Formula; Space group; Case; Theory; Remark; Result
3C-SiC; -; Be-on-Si substitution (Be_Si), defect charge -2, carrier-phonon scattering not included; r2SCAN + T-matrix and Boltzmann transport; "this method missed its lab check on dopants that give free carriers; the defect's scattering is probably a little low; the change in the bonds probably reaches beyond the atoms calculated"; "threshold defect concentration (10% decrease in lattice thermal conductivity κ_lat, 300 K) 3.3e+19 cm^-3; threshold defect concentration (50% decrease in lattice thermal conductivity κ_lat, 300 K) 6e+20 cm^-3"
cubic BAs; F-43m; N on As's site, neutral; HSE06 (partly with r2SCAN force constants) + T-matrix and Boltzmann transport; the same calculation in r2SCAN missed its lab check; "threshold defect concentration (10% decrease in lattice thermal conductivity κ_lat, 300 K) 6.9e+17 cm^-3; threshold defect concentration (50% decrease in lattice thermal conductivity κ_lat, 300 K) 7.8e+18 cm^-3"
ZnInGaO4; #160; Fe-on-In substitution (Fe_In), direction-averaged, ordered cell, neutral charge state, unpaired electrons: 5; r2SCAN + T-matrix and Boltzmann transport; "this method missed its lab check; leaves out scattering by the defect's spin or reorientation; the real, disordered material conducts heat much less well"; threshold defect concentration (10% decrease in lattice thermal conductivity κ_lat, 300 K) 2.3e+20 cm^-3
BN; #216; As-on-N substitution (As_N), electrically neutral; HSE06 (partly with r2SCAN force constants) + T-matrix and Boltzmann transport; the same calculation in r2SCAN missed its lab check; "threshold defect concentration (10% decrease in lattice thermal conductivity κ_lat, 300 K) 2.7e+18 cm^-3; threshold defect concentration (50% decrease in lattice thermal conductivity κ_lat, 300 K) 5.5e+19 cm^-3"
diamond (C); -; substitutional vanadium, net charge: -1, unpaired electrons: 2, free-carrier scattering omitted; HSE06 (partly with r2SCAN force constants) + T-matrix and Boltzmann transport; "the same calculation in r2SCAN missed its lab check on dopants that give free carriers; leaves out scattering by the defect's spin or reorientation; from a small supercell, whose images affect the defect strongly"; "threshold defect concentration (10% decrease in lattice thermal conductivity κ_lat, 300 K) 1.3e+18 cm^-3; threshold defect concentration (50% decrease in lattice thermal conductivity κ_lat, 300 K) 1.9e+19 cm^-3"
c-In2O3; -; Mg-on-In substitution (Mg_In), indium site of C2 point symmetry, charge q = +1, scattering from mobile carriers omitted; PBEsol (partly with r2SCAN force constants) + T-matrix and Boltzmann transport; "the same calculation in r2SCAN missed its lab check on dopants that give free carriers; the defect's scattering is probably a little low"; threshold defect concentration (10% decrease in lattice thermal conductivity κ_lat, 300 K) 6.3e+19 cm^-3
cubic GaP; -; W-on-Ga substitution (W_Ga), net charge: +1, unpaired electrons: 2, free-carrier scattering omitted; r2SCAN + T-matrix and Boltzmann transport; "this method missed its lab check on dopants that give free carriers; the defect's scattering is probably a little low; leaves out scattering by the defect's spin or reorientation"; "threshold defect concentration (10% decrease in lattice thermal conductivity κ_lat, 300 K) 2.2e+18 cm^-3; threshold defect concentration (50% decrease in lattice thermal conductivity κ_lat, 300 K) 3.7e+19 cm^-3"
ZB InAs; -; C-on-As substitution (C_As), defect charge -1, carrier-phonon scattering not included; r2SCAN + T-matrix and Boltzmann transport; "this method missed its lab check on dopants that give free carriers; the defect's scattering is probably a little low; the host's gap nearly or wholly closes in this functional"; "threshold defect concentration (10% decrease in lattice thermal conductivity κ_lat, 300 K) 2.6e+19 cm^-3; threshold defect concentration (50% decrease in lattice thermal conductivity κ_lat, 300 K) 4.3e+20 cm^-3"